compound	system	method	remark	elastic constant C44 [GPa]	elastic constant C55 [GPa]	elastic constant C66 [GPa]
vacancy-compensated Sc-doped Pca2₁ Hf$_{0.5}$Zr$_{0.5}$O$_2$, Sc on 12.5% of cation sites and vacancies on 3.12% of O sites	(111) film at 0% biaxial strain, one quasi-random Hf14Zr14Sc4O62 cell, single domain, axis 1 the long one and 3 along the polarization as counted from fluorite	r²SCAN	not checked against measurements	69	55	90
polar orthorhombic (Pca21) ZrO2 with Be on 3.12% of the cation sites and compensating vacancies on 1.56% of the O sites	(001) film at +2% biaxial strain, one quasi-random Zr31BeO63 cell, single domain, axis 1 the long one and 3 along the polarization as counted from fluorite	PBEsol	not checked against measurements	70	47	82
vacancy-compensated Ca-doped Pca2₁ ZrO$_2$, Ca on 3.12% of cation sites and vacancies on 1.56% of O sites	(111) film at +3% biaxial strain, one quasi-random Zr31CaO63 cell, single domain, axis 1 the long one and 3 along the polarization as counted from fluorite	LDA	not checked against measurements	64	43	75
vacancy-compensated Sc-doped Pca2₁ HfO$_2$, Sc on 6.25% of cation sites and vacancies on 1.56% of O sites	(001) film at +3% biaxial strain, one quasi-random Hf30Sc2O63 cell, single domain, axis 1 the long one and 3 along the polarization as counted from fluorite	r²SCAN	not checked against measurements	78	32	81
polar orthorhombic (Pca21) ZrO2 with Lu on 6.25% of the cation sites and Nb on 6.25% of the cation sites	stress-free, one quasi-random Zr28Lu2Nb2O64 cell, single domain, axis 1 the long one and 3 along the polarization as counted from fluorite	r²SCAN	not checked against measurements	84	80	118
polar orthorhombic (Pca21) ZrO2 with Sn on 12.5% of the cation sites	stress-free, one quasi-random Zr28Sn4O64 cell, single domain, axis 1 the long one and 3 along the polarization as counted from fluorite	HSE06	not checked against measurements	86	56	107
polar orthorhombic HfO$_2$ containing Si on 3.12% of cation sites and uncompensated V_O on 1.56% of O sites	stress-free, one quasi-random Hf31SiO63 cell, single domain, axis 1 the long one and 3 along the polarization as counted from fluorite	PBEsol	not checked against measurements	89	84	123
vacancy-compensated Mg-doped Pca2₁ HfO$_2$, Mg on 6.25% of cation sites and vacancies on 3.12% of O sites	(001) film at 0% biaxial strain, one quasi-random Hf30Mg2O62 cell, single domain, axis 1 the long one and 3 along the polarization as counted from fluorite	r²SCAN	not checked against measurements	80	79	109
Ti-substituted Pca2₁ ZrO$_2$, 6.25% of cation sites	(111) film at -2% biaxial strain, one quasi-random Zr30Ti2O64 cell, single domain, axis 1 the long one and 3 along the polarization as counted from fluorite	r²SCAN	not checked against measurements	86	89	128
polar o-Hf$_{0.5}$Zr$_{0.5}$O$_2$ (Pca2_1) with a cation sublattice that is 12.5% Nb and 3.12% vacant, the vacancies compensating the Nb	stress-free, one quasi-random Zr14Hf13Nb4O64 cell, single domain, axis 1 the long one and 3 along the polarization as counted from fluorite	r²SCAN	not checked against measurements	79	76	115
anion-doped polar o-Hf$_{0.5}$Zr$_{0.5}$O$_2$ with 3.12% of the anion sites occupied by N and 1.56% of the O sites vacant as charge compensation	(001) film at +2% biaxial strain, one quasi-random Hf16Zr16O61N2 cell, single domain, axis 1 the long one and 3 along the polarization as counted from fluorite	r2SCAN+rVV10	not checked against measurements	83	73	102
vacancy-compensated Sr-doped Pca2₁ ZrO$_2$, Sr on 3.12% of cation sites and vacancies on 1.56% of O sites	(001) film at 0% biaxial strain, one quasi-random Zr31SrO63 cell, single domain, axis 1 the long one and 3 along the polarization as counted from fluorite	r²SCAN	not checked against measurements	82	76	108
vacancy-compensated Co-doped Pca2₁ HfO$_2$, Co on 3.12% of cation sites and vacancies on 1.56% of O sites	stress-free, one quasi-random Hf31CoO63 cell, single domain, axis 1 the long one and 3 along the polarization as counted from fluorite	PBEsol	not checked against measurements	84	82	121
polar orthorhombic (Pca21) ZrO2 with Si on 6.25% of the cation sites	(001) film at -1% biaxial strain, one quasi-random Zr30Si2O64 cell, single domain, axis 1 the long one and 3 along the polarization as counted from fluorite	r2SCAN+rVV10	not checked against measurements	77	39	97
polar orthorhombic (Pca21) HfO2 with Ce on 6.25% of the cation sites	(001) film at +1% biaxial strain, one quasi-random Hf30Ce2O64 cell, single domain, axis 1 the long one and 3 along the polarization as counted from fluorite	r²SCAN	not checked against measurements	91	77	116
Ge-substituted Pca2₁ ZrO$_2$, 6.25% of cation sites	(111) film at -1% biaxial strain, one quasi-random Zr30Ge2O64 cell, single domain, axis 1 the long one and 3 along the polarization as counted from fluorite	PBEsol	not checked against measurements	76	66	105